Calculated properties

Calculations on a tetragonal ZnCu3Ni4(100) slab (I4/mmm, no. 139) (5.9 Å slab) with PET-OMat-S (machine-learned potential) yield a surface energy per unit area of 1.82 J/m2.

With HSE, we obtain for rhombohedral SnPb4SSe4 (R3m, no. 160) a V/N of 28.4 Å3/atom.

With r²SCAN+D3(BJ)-ATM, we obtain for the (110) surface of Y2PdGa (Fm-3m) (7.4 Å film) a surface energy per unit area of 1.24 J/m2.

Calculations on CsGeTaS5 (P-1) with GGA-PBEsol yield a ΔHf of -0.91 eV atom⁻¹.